Calculated properties

| Formula | Space group | Theory | Theoretical band gap [eV] |
|---|---|---|---|
| Cs2NpO2Cl4 | I4/mmm | r²SCAN+rVV10 | 1.36 |